Computed values

transition-state theory on r2SCAN-D4//PBE0-D3(BJ) gives the gas-phase reaction SiMe3(OMe) + H2O → SiMe3(OH) + MeOH (remark: not checked against measurements; the barrier from the reactants' complex may be much higher) a log10 of the rate per molecule in s⁻¹ under 100 Pa of the co-reactant (200 °C) of -10.9, a log10 of the rate per molecule in s⁻¹ under 100 Pa of the co-reactant (300 °C) of -8.7 and a log10 of the rate per molecule in s⁻¹ under 100 Pa of the co-reactant (400 °C) of -7.1.
transition-state theory on PBE0-D3(BJ) predicts that the gas-phase reaction BMe3 + H2S → BMe2(SH) + CH4 (remark: not checked against measurements; the barrier from the reactants' complex may be much higher) has a log10 of the rate per molecule in s⁻¹ under 100 Pa of the co-reactant (200 °C) of -6.3, a log10 of the rate per molecule in s⁻¹ under 100 Pa of the co-reactant (300 °C) of -4.8 and a log10 of the rate per molecule in s⁻¹ under 100 Pa of the co-reactant (400 °C) of -3.7.